{"formula": "dimerized Si(100) slab (2×1 reconstruction, one terminal H per dimer atom)", "case": "band of the antisymmetric Si-Cl stretch of Cl bonded to Si (2 modes per cell) at the reacting site after the step Si-H* + SiCl4 → Si-SiCl3* + HCl, computational cell 1.2 nm² in area", "xc": "r2SCAN+rVV10", "remark": "the product may have lower forms", "intensity-weighted band center in the harmonic approximation [cm⁻¹]": 567, "harmonic frequency ω of the deuterated analog (D for H) [cm⁻¹]": 567}
{"formula": "alpha-quartz SiO2", "sg": "P3221", "case": "P on Si's site next to S on O's site, charge -1, C1 symmetry, local vibrational mode: the 2nd highest of 2 found about its light atoms, mostly of atoms other than the defect's P, in a phonon gap", "xc": "HSE06 at r2SCAN's lattice", "remark": "its lab check passed, but had no case like this; further local modes may be missing", "ν_harm [cm⁻¹]": 935}
{"formula": "4H-silicon carbide", "case": "pair made of a Mg atom occupying a Si lattice site and a native C interstitial, 4H polytype, charge -2, Cs symmetry, local vibrational mode: the 2nd highest of 3, mainly a stretch of Si-C", "xc": "HSE06 at r2SCAN's lattice", "remark": "may lie within the host's longitudinal optical band", "ν_harm [cm⁻¹]": 980}
{"formula": "corundum (aluminium oxide)", "case": "Be atom occupying an Al lattice site, charge +1, C1 but nearly C3 symmetry, local vibrational mode: the 2nd highest of 2", "xc": "HSE06 at r2SCAN's lattice", "remark": "its lab check passed, but had no case like this; may lie within the host's longitudinal optical band", "ν_harm [cm⁻¹]": 910}
{"formula": "β-Si3N4(0001) with surface densities of 6.0 nm⁻² for NH2 and 6.0 nm⁻² for NH", "case": "band of the Mo-C stretch of C bonded to Mo and O (the lower in wavenumber of 2 such; one mode per cell) at the reacting site after the step Mo(CO)6 → Mo(CO)5* + CO, computational cell 1.5 nm² in area", "xc": "rev-vdW-DF2", "remark": "such values missed their lab check in r2SCAN+rVV10; the product may have lower forms", "ν̃_harm [cm⁻¹]": 421}
{"formula": "monoclinic HfO2", "sg": "P21/c", "case": "C on O's site next to Sc on Hf's site, charge +3, at a 3-fold site of O, C1 symmetry, local vibrational mode: the highest of 3, mainly a stretch of O-C", "xc": "PBEsol at r2SCAN's lattice", "remark": "its lab check passed, but had no case like this", "ν_harm [cm⁻¹]": 1215}
{"formula": "gallium(III) nitride (GaN)", "case": "pair made of a Cd atom occupying a Ga lattice site and the H interstitial, charge 0, Cs symmetry, local vibrational mode: the 2nd highest of 4, a bend or wag of H across its bond to N", "xc": "PBEsol at r2SCAN's lattice", "ν_harm [cm⁻¹]": 987}
{"formula": "clean Si0.75Ge0.25(001)-2×1", "case": "band of the symmetric Si-Cl stretch of Cl bonded to Si (mixed with the Si-Si stretch of SiH bonded to two Cl and Si; one mode per cell) at the reacting site after the step SiH2Cl2(g) → SiHCl2* + H* (at the two atoms of one dimer (bare Si and bare Si)), computational cell 2.4 nm² in area", "xc": "DFT-PBEsol", "remark": "the product may have lower forms", "ν̃_harm [cm⁻¹]": 523}
{"formula": "zircon-type hafnium orthosilicate", "case": "pair made of a P atom occupying a Si lattice site and the H interstitial, charge -2, C1 symmetry, local vibrational mode: the highest of 2, mainly a stretch of Si-H", "xc": "PBEsol at r2SCAN's lattice", "remark": "the structure may be metastable in r2SCAN; rough, as the stretch pulls hard on its neighbours", "ν_harm [cm⁻¹]": 2006}